Simulation summary

B at the Ir(111)/3C-SiC(111) coincidence interface with Si-terminated SiC, one solute per 0.77 nm² of interface, lattice-matched at 4:3 surface cells with a 30° twist, mismatch strain of 1.9% and 1.9% taken up by SiC by RPBE (remark: the same calculation in r2SCAN missed its lab check; an idealized interface, with no sites tried inside the SiC; the conductor would break within itself first) => change in Griffith work of interfacial separation per solute atom (Rice-Wang, negative if embrittling), solute on the iridium fracture surface -0.09 eV
substitutional Ti atom in the top layer of Ta(110) by BEEF-vdW on rescaled rev-vdW-DF2 geometries (remark: the same calculation in rev-vdW-DF2 missed its lab check on pure metals) => substitutional formation energy E<sub>form</sub> (Ti supplied by solid titanium, Ta removed to solid tantalum) -0.19 eV, solute segregation energy (zero at the corresponding site 4.6 Å deep, negative where this site is more stable) -0.36 eV
low-density amorphous InGaZnO<sub>4</sub> (4.75 g/cm³), In atom (with a share of the trapped electrons; neighbours O at 2.12 and 2.19 Å; nearest metal In at 3.39 Å; 3.6 Å from the defect) at interstitial H (charge -1; as a hydroxyl; nearest metals Zn at 2.5 Å, In at 2.7 Å, In at 2.7 Å, Ga at 2.9 Å and Ga at 3.6 Å) by LAK ΔSCF on r2SCAN geometries (remark: not checked against measurements; a learned potential made the glass; it may ionize in a larger cell; metals trap two of the electrons, and in HSE06 such forms are almost never as stable as charge +1; without the cell's charged background, about 0.2 eV higher per unit of positive charge) => E<sub>B</sub>(In 3d) − ⟨E<sub>B</sub>(In 3d, defect-free film)⟩ -0.77 eV
the gas-phase reaction MoOCl3 + H2 → Mo(O)HCl2 + HCl by CCSD(T)//PBE0-D3(BJ) (remark: not checked against measurements) => single-step enthalpy of the transition state relative to separated reactants at 298 K 97.5 kJ mol⁻¹
the gas-phase reaction Te(tBu)2 → Te(tBu) + tBu by a collision-limit estimate on CCSD(T)//PBE0-D3(BJ) (remark: not checked against measurements; spin-orbit coupling is treated only roughly) => log10 of an upper bound on the high-pressure rate constant in s⁻¹ at 200 °C -1.8, log10 of an upper bound on the high-pressure rate constant in s⁻¹ at 300 °C 2.0, log10 of an upper bound on the high-pressure rate constant in s⁻¹ at 400 °C 4.7
amorphous indium zinc oxide with an atomic In:Zn ratio of 1:2, Zn atom (bonded to 5 O; 3.65 Å from the defect) at an O vacancy holding one H (charge +1; as H on metal; the missing O was bonded to 2 In and 2 Zn; nearest metals Zn at 1.9 Å, In at 2.1 Å, In at 2.3 Å, Zn at 2.9 Å and Zn at 3.5 Å) by r2SCAN meta-GGA (remark: not checked against measurements; a learned potential made the glass; without the cell's charged background, about 0.2 eV higher per unit of positive charge; with the core hole its sign may differ) => initial-state Zn 1s core-level shift (CLS) from the mean Zn binding energy in the defect-free film 0.04 eV, Zn 1s binding energy shift in the initial-state approximation, relative to the same atom without the defect 0.08 eV
rhombohedral indium monoselenide, Mg interstitial (Mg<sub>i</sub>) by r2SCAN+rVV10 => Bader charge of the Mg atom in charge state +2 1.68 e
bare Ru(0001), reaction SiH3(nBu) → C4H11Si* + H* (by C-H scission; SiH3(nBu) = butylsilane), 1.01 nm² cell by r2SCAN+rVV10 (remark: not checked against measurements; other bonds change too) => energy of the adsorbed products relative to the separated reactants -2.97 eV
pseudomorphic Cu on Mo(110), 2 monolayers by r2SCAN+rVV10 => electron work function 4.36 eV, shortest interfacial bond length to substrate Mo 2.60 Å, QTAIM (Bader) charge per atom of the first layer -0.14 e, abs(μ<sub>spin</sub>) per atom (Hirshfeld, top layer) 0.00 Bohr magnetons, d-band center (ε<sub>d</sub>) of the topmost layer relative to E<sub>F</sub> -2.26 eV
free-standing HfO<sub>2</sub> slab (parent phase: monoclinic P21/c, orientation: (100), cation layers: 6), 27 Å² surface cell, 1 NH<sub>3</sub> added to each of the top and bottom faces by r2SCAN+rVV10 (remark: not checked against measurements) => average cation Bader charge in cation layer 1 from the surface (averaged over both surfaces) 2.57 e, average cation Bader charge in cation layer 2 from the surface (averaged over both surfaces) 2.64 e, average cation Bader charge in cation layer 3 from the surface (averaged over both surfaces) 2.65 e
gas-phase dissociation Si(iBu)F3 → Si(iBu)F2 + F by B2GP-PLYP-D3(BJ)//ωB97X-D3(BJ) (remark: not checked against measurements) => BDE at 0 K 6.99 eV
free-standing Hf<sub>0.5</sub>Zr<sub>0.5</sub>O<sub>2</sub> slab (parent phase: monoclinic P21/c, orientation: (001), cation layers: 2), alternating Hf and Zr planes, 2 H<sub>2</sub>O adsorbed per 27 Å² cell on each surface by HSE06 on r2SCAN+rVV10 geometries (remark: not checked against measurements; sensitive to the arrangement of H; the k-mesh can miss a band edge) => ionisation potential referenced to the higher of the two faces' vacuum levels 7.31 eV, lower of the two faces' vacuum levels minus the valence band edge energy 7.05 eV, EA (higher-vacuum-level surface) 1.62 eV, χ (surface with lower E<sub>vac</sub>) 1.36 eV, calculated band gap E<sub>g</sub> (counting any surface states) 5.69 eV
bixbyite In2O3 [Ia-3], P on In's site, C2-symmetric In site, charge +2 by DFT (PBEsol) => distance between P and its 2 nearest O neighbours 1.57 Å, P–O stretching force constant for the 2 nearest O neighbors 24.5 eV/Å², distance from P to each of its 3rd to 4th closest O neighbors 1.60 Å, P–O stretching force constant for the 3rd to 4th nearest O atoms 19.1 eV/Å², 5th to 6th shortest P–O interatomic distance 2.82 Å, radial spring constant between phosphorus and the 5th to 6th closest oxygen atoms -1.8 eV/Å²
gas-phase dissociative electron attachment e⁻ + SiEtCl → SiCl⁻ + C2H5 by r2SCAN-D4//ωB97X-D3(BJ) (remark: not checked against measurements) => reaction threshold energy from thermochemistry at 0 K 1.32 eV
nickel monosilicide [Pnma], neutral Si vacancy defect (VSi), chemical-potential range limited by precipitation of the pure elements or by vacancies forming spontaneously, without other compounds as competing phases by r2SCAN meta-GGA (remark: not checked against measurements) => formation energy in the Ni-rich limit 0.70 eV, formation energy in the Si-rich limit 1.65 eV
gaseous SeH(SMe), name: hydrido(methanethiolato)selenium by ωB97X-D3(BJ) => Se partial atomic charge (Hirshfeld) -0.02 e, net Hirshfeld charge on the single-atom hydrogen ligand of the central selenium 0.04 e, Hirshfeld charge on the methanethiolato ligand -0.02 e
sublimation In2(C7H10F6NO2)2(Me)4(s) → In2(C7H10F6NO2)2(Me)4(g) (C7H10F6NO2 has SMILES COCCNCC([O-])(C(F)(F)F)C(F)(F)F), molecular solid, P21/c, 2 f.u. per primitive cell by r2SCAN+rVV10//rev-vdW-DF2 (remark: the same calculation in rev-vdW-DF2 missed its lab check on differences between like compounds) => sublimation energy excluding zero-point and thermal contributions 184.5 kJ mol⁻¹, latent heat of sublimation at 298 K 177.9 kJ mol⁻¹
the aqueous cleavage of the Si-N bond of Si(NH2)3-NH2 (a cluster model of silicon nitride) by HF with HCl, 3 further explicit waters, etchant at 1 mol/L, its parts already together, associative path by ωB97M-V/SMD//B3LYP-D4 (remark: this method missed its lab check; ωB97M-V's Si-N barriers are far below those from measured etch rates) => free energy of activation ΔG<sub>act</sub> (25 °C, max. rise from reactants or any prior minimum) 41.3 kJ mol⁻¹, log10(k<sub>Eyring</sub>/s⁻¹) per bond at 25 °C with 1 mol/L pre-associated etchant 5.6
α-cristobalite SiO2(101) with 4.9 OCH3 per nm², reaction OMe* + aniline → NHPh* + MeOH, 1.63 nm² cell by optB88-vdW//r2SCAN+rVV10 (remark: not checked against measurements) => energy of the adsorbed products relative to the separated reactants -0.23 eV, overall reaction energy, separated reactants to separated products 0.19 eV, ΔE<sub>des</sub> (gaseous product) 0.42 eV
gas-phase ion-pair formation e⁻ + W(OMe)3 → W(OMe)2⁺ + OCH3⁻ + e⁻ by PBE0-D3(BJ)//ωB97X-D3(BJ) (remark: not checked against measurements) => reaction threshold energy from thermochemistry at 0 K 8.53 eV
gaseous GeBr2I2, name: dibromodiiodogermane by CCSD(T)//ωB97X-D3(BJ) => IP_vert 9.70 eV
an isolated pair of neutral V and Bi atoms, lowest electronic state found, spin-unrestricted by scalar-relativistic MP2 (remark: unlike r2SCAN's) => number of excess majority-spin electrons at a distance of 1.2 Å 2, number of excess majority-spin electrons at a distance of 1.3 Å 2
Mo adatom on Al/Mo-terminated A15 Mo3Al(211), unreconstructed surface, lowest-energy termination by DFT (PBEsol) (remark: not checked against measurements; this ideal face wouldn't be stable in equilibrium) => ΔE<sub>f</sub>^eff vs. stoichiometric bulk at 300 °C 0.51 eV
4H-silicon carbide, pair made of a C self-interstitial and a C self-interstitial (C<sub>i</sub>–C<sub>i</sub>), 4H polytype, charge +1, spin 1/2, about Cs symmetry, nucleus: Si with 4 C at 1.81 to 1.86 Å, 2.68 Å from the atom with the most spin by r2SCAN on HSE06 geometries (remark: the isotropic part lacks core polarization) => ²⁹Si Fermi contact term -51.8 MHz, anisotropic HF interaction constant b for ²⁹Si (defined by A∥ = a + 2b) -18.5 MHz
β-gallium oxide [C2/m], C-on-O substitution (CO), charge +1, spin 1/2, on the O site with 3 Ga at a mean 1.87 Å, about Cs symmetry, nucleus: O with 3 Ga at 1.84 to 1.96 Å, 3.2 Å from the atom with the most spin, mean of 2 alike by HSE06 hybrid DFT (remark: this charge is never the stable one) => oxygen-17 hyperfine interaction tensor eigenvalue closest to zero -0.21 MHz, ¹⁷O principal hyperfine coupling constant (middle by magnitude) -0.44 MHz, ¹⁷O principal hyperfine coupling constant (largest in magnitude) -14.4 MHz, core-polarization contribution to the ¹⁷O isotropic hyperfine coupling constant 3.69 MHz
t-zirconia, Sc-on-Zr substitution (ScZr), dopant-favourable growth limit, (Δμ_Sc, Δμ_Zr) = (-8.01, -8.96) eV with respect to the elements by r2SCAN with HSE06 band edges (remark: not checked against measurements) => energy of formation for net charge +1 with the electron chemical potential at the VBM 0.06 eV, energy of formation for net charge 0 with the electron chemical potential at the VBM 1.95 eV, energy of formation for net charge -1 with the electron chemical potential at the VBM 2.83 eV, E<sub>form</sub> (E<sub>F</sub> at midgap) -0.03 eV
SiH3(NMe2) adsorbed on bare Si(100), with buckled dimers (p(2×2)), coverage 0.85 per nm², intact by ωB97M-V//r2SCAN+rVV10 (remark: the same calculation in r2SCAN+rVV10 missed its lab check; at best metastable, as a reacted form is lower in r2SCAN+rVV10) => adsorption energy, defined as E(adsorbate/surface) − E(surface) − E(free adsorbate) -1.93 eV
W on S's site in free-standing monolayer WS2 (2H) under 2% biaxial tension by r2SCAN+rVV10 => equilibrium charge state at midgap 0.00 e
W(110) + 0.9 F nm⁻² (terrace), etch step *WO2 + *F → WO2F(g) (the W is an adatom, and takes F from the terrace), 1.13 nm² slab cell by r2SCAN+rVV10 => atomic charge of the reacting F atom at the transition state from Bader analysis -0.73 e
a-InGaZnO (In:Ga:Zn = 4:2:3), O atom (bonded to 1 In, 1 Ga and 1 Zn; 3.14 Å from the defect) at an O vacancy (charge +2; the missing O was bonded to 1 In, 1 Ga and 2 Zn; nearest metals Zn at 2.1 Å, In at 2.5 Å, Ga at 2.6 Å, Zn at 2.7 Å and Zn at 3.5 Å) by LAK on r2SCAN geometries (remark: such values missed their lab check; a learned potential made the glass; includes a lasting rearrangement of the glass) => ¹⁷O QCC (C_Q) 5.72 MHz
monoclinic (P21/c) HfO2 with Y on 6.25% of the cation sites, Gd on 6.25% of the cation sites and compensating vacancies on 3.12% of the O sites, stress-free, one quasi-random Hf28Y2Gd2O62 cell by DFT-LDA (remark: not checked against measurements) => pseudocubic lattice parameter, shortest axis 5.101 Å, intermediate-length cell edge in the pseudocubic setting 5.160 Å, longest cell edge in the pseudocubic setting 5.251 Å
the gas-phase dissociative electron attachment e⁻ + HfCp(OMe) → HfCp⁻ + OCH3 by ωB97M-V//ωB97X-D3(BJ) (remark: not checked against measurements; spin-contaminated) => reaction threshold energy from thermochemistry at 0 K 5.03 eV